Formula	Symmetry	System	Functional	Result
Pt2Al	Pnma	+1.5% biaxial strain in the (100) plane	DFT (PBEsol)	cell volume per atom 14.7 A^3/atom
Sn3TiS4Se4	No. 10	-	HSE06+D3(BJ)	calculated lowest direct band-gap energy E_dir 1.136 eV
Mn2C	No. 194	constrained to the Mn2N lattice	DFT (r2SCAN)	mean density of states in a window of roughly ±0.2 eV centred on EF 0.481 states/eV per atom; polycrystalline shear modulus in the Voigt-Reuss-Hill approximation 234.9 GPa; Young's modulus (Voigt–Reuss–Hill average) 578.5 GPa; c11 622.4 GPa; c12 190.7 GPa; c13 195.0 GPa
PbTi4O9	No. 5	-	DFT (r2SCAN)	cell volume per atom 13.7 A^3/atom